When the reaction Mo(PhEt)2 → Mo(PhEt)* + PhEt* (Mo(PhEt)2 = bis(ethylbenzene)molybdenum) at a full inhibitor layer of butylphosphonic acid (bound by BuPO3H2 → PC4H10O3* + ½ H2; 5.9 per nm²) on bare Mo(110) slab (1.54 nm² supercell, gas pressure 10 Pa) is calculated with transition-state theory on optB88-vdW//r2SCAN+rVV10 (remark: not checked against measurements; a structure isn't fully relaxed; a surface atom is drawn up, over an unknown barrier; from a constrained structure, not a true saddle; its electronic state is in doubt; the final products' energy is unknown; with estimated vibrations), the log10 of the net rate per site in s⁻¹ at 150 °C, ignoring competing reactions is -96.7, the log10 of the net rate per site in s⁻¹ at 250 °C, ignoring competing reactions is -78.4 and the log10 of the net rate per site in s⁻¹ at 350 °C, ignoring competing reactions is -66.0.
We ran r2SCAN meta-GGA on an O atom (bonded to 1 In, 2 Ga and 1 Zn; to 1 In, 1 Ga and 1 Zn without the defect; 2.64 Å from the defect) at interstitial H (charge -1; as H on metal; nearest metals Ga at 1.5 Å, Zn at 2.3 Å, Ga at 2.5 Å, Ga at 2.9 Å and Zn at 3.0 Å) in InGaZnO4 (amorphous) (remark: such values missed their lab check; a learned potential made the glass; the structure isn't a minimum in HSE06; usually not the lowest form at this charge) and found that its electric quadrupole coupling constant C_Q of the O-17 nucleus is -0.94 MHz and its EFG asymmetry parameter η is 0.85.
We ran HSE06 hybrid DFT on silver incorporated on the indium sublattice (AgIn) in ordered In0.125Al0.875N (Cm) (ordered alloy) and found that its maximum stable charge state is 1 e and its lowest stable net charge is -2 e.
We ran B3LYP-D4/C-PCM with 12 explicit outer waters on [SnCl(OH)4(H2O)]- in aqueous media (oct., spin mult. 1) and found that its average bond distance r(Sn–Cl) is 2.484 angstrom, its mean bond length ⟨Sn–OH⟩ is 2.063 angstrom, its d_avg(Sn–OH₂) is 2.250 angstrom, its number of hydrogen bonds accepted from the solute by outer-shell water molecules is 5 and its number of H-bonds accepted from outer-shell waters is 9.
We ran PBE0-D3(BJ)//ωB97X-D3(BJ) on the polar dissociation of an isolated GaH2Br molecule to GaH2⁺ and Br⁻ by electron impact (remark: not checked against measurements) and found that its reaction threshold energy from thermochemistry at 0 K is 7.73 eV.
We ran r2SCAN on HSE06 geometries on arsenic incorporated on the silicon sublattice (AsSi) in low quartz (silica) (charge 0, spin 1/2, about C2 symmetry, nucleus: Si with 4 O at 1.61 to 1.62 Å, 4.73 Å from the atom with the most spin, mean of 2 alike) (remark: this charge is never the stable one) and found that its local spin population from Voronoi analysis is 0.000 electrons.
We ran PBE0-D3(BJ)//ωB97X-D3(BJ) on the gas-phase dissociation SnMe3F → SnMe3 + F (remark: not checked against measurements) and found that its bond strength (BDE, 0 K) is 5.18 eV.
When gaseous CH3CHNCH(CH3)2 is calculated with ωB97M-V//ωB97X-D3(BJ) (remark: not checked against measurements), the adiabatic IP is 8.46 eV.